First-principles data

Formula; Space group; Case; Theory; Remark; Result
4H-silicon carbide; P6_3mc; Si_C–N_C complex, 4H polytype, charge 0, spin 1/2, on the hexagonal site of C and the quasi-cubic site of C, about Cs symmetry, nucleus: Si with 3 C at 1.87 to 1.90 Å and 1 N at 1.88 Å, 2.78 Å from the atom with the most spin; DD-PBE0 on HSE06 geometries; this charge is never the stable one; spin density integrated over the atom's Voronoi cell 0.090 electrons
hafnium oxide; Pca2_1; W_Hf, charge -1, spin 3/2, about C1 symmetry, nucleus: Hf with 7 O at 2.05 to 2.22 Å, 3.4 Å from the atom with the most spin; DD-PBE0 on HSE06 geometries; the electron may be partly the host's own; spin density integrated over the atom's Voronoi cell 0.006 electrons
gallium phosphide; -; Zn_Ga–Zn_Ga complex, charge -1, spin 1/2, about C2v symmetry, nucleus: P with 3 Ga at 2.34 to 2.36 Å and 1 Zn at 2.39 Å, 3.82 Å from the atom with the most spin, mean of 2 alike; HSE; probably depends on the cell's size; "spin density integrated over the atom's Voronoi cell 0.094 electrons; PAW-sphere s spin population of the atom 0.004 electrons; site-projected net spin of p character (PAW sphere) 0.058 electrons"
diamond cubic Si; Fd-3m; interstitial Cu, charge 0, spin 1/2, about Td symmetry, nucleus: Si with 4 Si at 2.35 to 2.36 Å, 9.73 Å from the atom with the most spin, mean of 12 alike; DD-PBE0 on HSE06 geometries; probably depends on the cell's size; spin density integrated over the atom's Voronoi cell 0.005 electrons
zinc-blende GaAs; F-43m; N on As's site next to Se on As's site, charge 0, spin 1/2, about Cs symmetry, nucleus: Ga with 1 N at 2.06 Å and 3 As at 2.50 to 2.52 Å, 3.36 Å from the atom with the most spin, mean of 2 alike; r²SCAN on HSE06 geometries; "this charge is never the stable one; the cell is far too small for this state"; spin density integrated over the atom's Voronoi cell 0.049 electrons
ordered Hf0.5Zr0.5O2; Pc; Ta_Hf–F_O complex, polar orthorhombic phase, Hf and Zr in alternate (001) planes, charge -1, spin 1/2, on the O site with 2 Hf and 2 Zr at a mean 2.19 Å, about C1 symmetry, nucleus: Zr with 7 O at 2.04 to 2.31 Å, 3.17 Å from the atom with the most spin; HSE; this charge is never the stable one; "spin density integrated over the atom's Voronoi cell 0.094 electrons; PAW-sphere s spin population of the atom 0.005 electrons; site-projected net spin of p character (PAW sphere) 0.001 electrons; d-orbital spin population in the atom's PAW sphere 0.060 electrons; f-orbital spin population in the atom's PAW sphere 0.001 electrons"
α-alumina; -; F_O–C_Al complex, charge +1, spin 1/2, about C1 symmetry, nucleus: F with 3 Al at 1.85 to 2.11 Å, part of the defect, 2.97 Å from the atom with the most spin; r²SCAN on HSE06 geometries; -; spin density integrated over the atom's Voronoi cell 0.001 electrons